tetragonal BiGe5Te4 (I4/mmm, no. 139) | r2SCAN+rVV10 | Ge 4s orbital occupancy per atom: 1.8 | germanium 4s band centre (filled states only, Fermi level at zero): -7.65 eV | Ge 4p orbital occupancy per atom: 2.3 | Bi 6s orbital occupancy per atom: 1.7 | bismuth 6s band centre (filled states only, Fermi level at zero): -10.78 eV | Bi 6p orbital occupancy per atom: 3.0
orthorhombic GaNi2Dy6 (Immm, no. 71) | DFT (r2SCAN) | Ga 4p orbital occupancy per atom: 2.5 | gallium 4p band centre (filled states only, Fermi level at zero): -1.79 eV
Cs2LiBiBr6 (Fm-3m) | r2SCAN+rVV10 | Cs 5p orbital occupancy per atom: 6.0 | occupied Cs 5p band centre relative to the VBM: -6.75 eV | Bi 6s orbital occupancy per atom: 2.0 | occupied Bi 6s band centre relative to the VBM: -9.26 eV | Bi 6p orbital occupancy per atom: 2.0 | Br 4p orbital occupancy per atom: 5.6
C8H16Au2N8Ni (C2/m) | r2SCAN+rVV10 | N 2p orbital occupancy per atom: 3.8 | occupied N 2p band centre relative to the VBM: -5.20 eV | H 1s orbital occupancy per atom: 0.6 | occupied H 1s band centre relative to the VBM: -6.61 eV
Tl4GeSe4 (C2/c) | r2SCAN+rVV10 | Tl 6s orbital occupancy per atom: 1.8 | occupied Tl 6s band centre relative to the VBM: -4.61 eV | Tl 6p orbital occupancy per atom: 1.1 | Ge 4s orbital occupancy per atom: 1.3 | occupied Ge 4s band centre relative to the VBM: -9.54 eV | Ge 4p orbital occupancy per atom: 2.3
triclinic CaAl2(CO3)2(OH)4·4H2O (P-1, no. 2) | r2SCAN+rVV10 | O 2p orbital occupancy per atom: 5.0 | occupied O 2p band centre relative to the VBM: -3.32 eV
rhombohedral Au2SbSe (R-3m, no. 166) | DFT (r2SCAN) | Au 5d orbital occupancy per atom: 9.6 | gold 5d band centre (filled states only, Fermi level at zero): -4.52 eV | Sb 5s orbital occupancy per atom: 1.8 | antimony 5s band centre (filled states only, Fermi level at zero): -9.46 eV | Sb 5p orbital occupancy per atom: 3.2 | antimony 5p band centre (filled states only, Fermi level at zero): -3.83 eV
YNi4ZnSn2 (R-3m) | DFT (r2SCAN) | Y 4d orbital occupancy per atom: 2.2 | yttrium 4d band centre (filled states only, Fermi level at zero): -2.15 eV | Ni 3d orbital occupancy per atom: 9.0 | nickel 3d band centre (filled states only, Fermi level at zero): -1.84 eV | Zn 3d orbital occupancy per atom: 10 | zinc 3d band centre (filled states only, Fermi level at zero): -7.54 eV
trigonal BiPb2Rb2Sb (P3m1, no. 156) | r2SCAN+rVV10 | Rb 4p orbital occupancy per atom: 6.0 | occupied Rb 4p band centre relative to the VBM: -12.42 eV | Pb 6s orbital occupancy per atom: 1.8 | occupied Pb 6s band centre relative to the VBM: -8.34 eV | Pb 6p orbital occupancy per atom: 2.5 | occupied Pb 6p band centre relative to the VBM: -2.17 eV
monoclinic PdAg2F5 (C2/c, no. 15) | DFT (r2SCAN) | Ag 4d orbital occupancy per atom: 9.9 | occupied Ag 4d band centre relative to the VBM: -1.25 eV | Pd 4d orbital occupancy per atom: 7.9 | occupied Pd 4d band centre relative to the VBM: -3.11 eV | F 2p orbital occupancy per atom: 5.6 | occupied F 2p band centre relative to the VBM: -4.40 eV
tetragonal In3MgSr (I-4m2, no. 119) | DFT (r2SCAN) | In 5s orbital occupancy per atom: 1.2 | indium 5s band centre (filled states only, Fermi level at zero): -6.08 eV | In 5p orbital occupancy per atom: 2.7 | indium 5p band centre (filled states only, Fermi level at zero): -2.58 eV
NiPt (P2/m) | DFT (r2SCAN) | Ni 3d orbital occupancy per atom: 8.7 | nickel 3d band centre (filled states only, Fermi level at zero): -2.36 eV | Pt 5d orbital occupancy per atom: 9.0 | platinum 5d band centre (filled states only, Fermi level at zero): -3.74 eV
orthorhombic RhCrZnO4 (Imma, no. 74) | r2SCAN+U | Zn 3d orbital occupancy per atom: 9.9 | occupied Zn 3d band centre relative to the VBM: -5.95 eV | Cr 3d orbital occupancy per atom: 4.1 | occupied Cr 3d band centre relative to the VBM: -2.91 eV | Rh 4d orbital occupancy per atom: 7.3 | occupied Rh 4d band centre relative to the VBM: -2.38 eV
Zr2Zn3 (Cmcm) | DFT (r2SCAN) | Zr 4d orbital occupancy per atom: 3.5 | zirconium 4d band centre (filled states only, Fermi level at zero): -1.57 eV | Zn 3d orbital occupancy per atom: 9.9 | zinc 3d band centre (filled states only, Fermi level at zero): -7.17 eV
tetragonal ZrYSb (P4/nmm, no. 129) | r2SCAN+rVV10 | Y 4d orbital occupancy per atom: 2.2 | yttrium 4d band centre (filled states only, Fermi level at zero): -2.05 eV | Zr 4d orbital occupancy per atom: 3.2 | zirconium 4d band centre (filled states only, Fermi level at zero): -1.55 eV | Sb 5s orbital occupancy per atom: 1.4 | antimony 5s band centre (filled states only, Fermi level at zero): -10.11 eV
cubic BiK2IO6 (Fm-3m, no. 225) | DFT (r2SCAN) | I 5p orbital occupancy per atom: 1.4 | occupied I 5p band centre relative to the VBM: -6.15 eV | O 2p orbital occupancy per atom: 5.1 | occupied O 2p band centre relative to the VBM: -2.21 eV
tetragonal Co8Nb (I4/mmm, no. 139) | DFT (r2SCAN) | Nb 4d orbital occupancy per atom: 4.5 | niobium 4d band centre (filled states only, Fermi level at zero): -3.46 eV | Co 3d orbital occupancy per atom: 7.8 | cobalt 3d band centre (filled states only, Fermi level at zero): -2.85 eV
PbCuScSe3 (Cmcm) | DFT (r2SCAN) | Pb 6s orbital occupancy per atom: 2.0 | occupied Pb 6s band centre relative to the VBM: -7.98 eV | Pb 6p orbital occupancy per atom: 1.5 | Cu 3d orbital occupancy per atom: 9.7 | occupied Cu 3d band centre relative to the VBM: -2.22 eV | Sc 3d orbital occupancy per atom: 1.7
tetragonal Yb2Ba3O5Te (P4/mmm, no. 123) | DFT (r2SCAN) | O 2p orbital occupancy per atom: 5.1 | occupied O 2p band centre relative to the VBM: -2.68 eV | Te 5s orbital occupancy per atom: 1.8 | occupied Te 5s band centre relative to the VBM: -9.44 eV | Te 5p orbital occupancy per atom: 5.2 | occupied Te 5p band centre relative to the VBM: -1.09 eV
triclinic C7H8O9PbS (P-1, no. 2) | r2SCAN+rVV10 | Pb 6s orbital occupancy per atom: 1.9 | occupied Pb 6s band centre relative to the VBM: -5.54 eV | Pb 6p orbital occupancy per atom: 0.8 | occupied Pb 6p band centre relative to the VBM: -4.11 eV | H 1s orbital occupancy per atom: 0.4 | occupied H 1s band centre relative to the VBM: -7.07 eV
monoclinic YAgC2O6 (C2/c, no. 15) | DFT (r2SCAN) | Ag 4d orbital occupancy per atom: 9.9 | occupied Ag 4d band centre relative to the VBM: -1.49 eV | Y 4d orbital occupancy per atom: 1.1 | occupied Y 4d band centre relative to the VBM: -4.67 eV | C 2p orbital occupancy per atom: 1.4 | occupied C 2p band centre relative to the VBM: -6.65 eV
CeSBr3 (C2/m) | r2SCAN+U | Ce 5d orbital occupancy per atom: 1.9 | Ce 4f orbital occupancy per atom: 1.0 | cerium 4f band centre (filled states only, Fermi level at zero): -0.61 eV | S 3p orbital occupancy per atom: 4.1 | sulfur 3p band centre (filled states only, Fermi level at zero): -3.15 eV | Br 4p orbital occupancy per atom: 5.3
monoclinic Ba5Pt2O11 (C2/c, no. 15) | DFT (r2SCAN) | Ba 5p orbital occupancy per atom: 5.9 | occupied Ba 5p band centre relative to the VBM: -11.42 eV | Pt 5d orbital occupancy per atom: 7.4 | occupied Pt 5d band centre relative to the VBM: -4.50 eV | O 2p orbital occupancy per atom: 5.0 | occupied O 2p band centre relative to the VBM: -2.78 eV
tetragonal InTaIr2 (P4/mmm, no. 123) | DFT (r2SCAN) | In 5p orbital occupancy per atom: 2.2 | indium 5p band centre (filled states only, Fermi level at zero): -4.70 eV